MoRbO2 in R-3m
functional: r2SCAN+U
shear modulus: 58 GPa
Young's modulus: 148 GPa

Pd4Ni2Sc in Cmmm
functional: GGA-PBEsol
shear modulus: 69 GPa
Young's modulus: 184 GPa

Zr5O2N4I4 in P-3m1
functional: r2SCAN+rVV10
shear modulus: 28 GPa
Young's modulus: 73 GPa

GaCu3Mn6 in P4mm
functional: r²SCAN
shear modulus: 52 GPa
Young's modulus: 132 GPa

PbO2 in Fm-3m
functional: r²SCAN
shear modulus: 32 GPa
Young's modulus: 89 GPa

GaV2Nb in Fm-3m
functional: r²SCAN
shear modulus: 77 GPa
Young's modulus: 196 GPa

CrGeTe3 in Fdd2
functional: r2SCAN+rVV10
shear modulus: 23 GPa
Young's modulus: 57 GPa

Sn2MgSb2 in Cmc2_1
functional: r2SCAN+rVV10
shear modulus: 15 GPa
Young's modulus: 39 GPa

CuCr4VS8 in F-43m
functional: r²SCAN
shear modulus: 42 GPa
Young's modulus: 109 GPa

FeSb2 in Pnnm
functional: r²SCAN
shear modulus: 59 GPa
Young's modulus: 141 GPa

CaTiN2 in Pmmn
functional: r²SCAN
shear modulus: 59 GPa
Young's modulus: 153 GPa

BeCN2 in Pnma
functional: r²SCAN
shear modulus: 92 GPa
Young's modulus: 238 GPa

Be6SiC4 in P-4m2
functional: r²SCAN
shear modulus: 233 GPa
Young's modulus: 510 GPa

BaBe2P2 in I4/mmm
functional: r²SCAN
shear modulus: 50 GPa
Young's modulus: 122 GPa

Hf8N5 in P-4m2
functional: r²SCAN
shear modulus: 92 GPa
Young's modulus: 242 GPa

Ba6Nb3Mo4O21 in R-3
functional: r²SCAN
shear modulus: 106 GPa
Young's modulus: 265 GPa

LiMg6GaO8 in P4/mmm
functional: r²SCAN
shear modulus: 124 GPa
Young's modulus: 297 GPa

Pr4Mn8GeSi3C4 in Pm
functional: r²SCAN
shear modulus: 77 GPa
Young's modulus: 182 GPa

WBeZn2N4 in I-4
functional: r²SCAN
shear modulus: 85 GPa
Young's modulus: 219 GPa

Sr4Sb2O9 in P2_1/c
functional: r²SCAN
shear modulus: 61 GPa
Young's modulus: 157 GPa

Si2B11P in Cm
functional: r²SCAN
shear modulus: 172 GPa
Young's modulus: 394 GPa

MnMoO5P in C2/c
functional: r²SCAN
shear modulus: 61 GPa
Young's modulus: 163 GPa

V4Mn2C5 in C2/m
functional: r²SCAN
shear modulus: 160 GPa
Young's modulus: 387 GPa

V8Ti in P-3m1
functional: GGA-PBEsol
shear modulus: 30 GPa
Young's modulus: 85 GPa

HfNb4C5 in I4/m
functional: r²SCAN
shear modulus: 211 GPa
Young's modulus: 512 GPa

GaMn3Mg2 in R-3m
functional: r²SCAN
shear modulus: 49 GPa
Young's modulus: 116 GPa

Pb5SnO8 in P2/m
functional: r2SCAN+rVV10
shear modulus: 14 GPa
Young's modulus: 38 GPa

CuZrSc2 in Cmcm
functional: r²SCAN
shear modulus: 27 GPa
Young's modulus: 72 GPa

SnCo8Fe7 in Pm-3m
functional: r²SCAN
shear modulus: 109 GPa
Young's modulus: 275 GPa

Al5Cd6NaAs4S8 in R3m
functional: r2SCAN+rVV10
shear modulus: 20 GPa
Young's modulus: 54 GPa

MgBaNa2I6 in Pc
functional: r²SCAN
shear modulus: 8 GPa
Young's modulus: 21 GPa

AlAu3O4 in Cmmm
functional: r²SCAN
shear modulus: 62 GPa
Young's modulus: 165 GPa